First-principles data

HSE gives KReO4 (I41/a) a calculated smallest direct gap of 5.67 eV.